Calculated properties

r²SCAN run on antiperovskite Ce3AlN (Pm-3m) finished: volume = 24.0 Å3/atom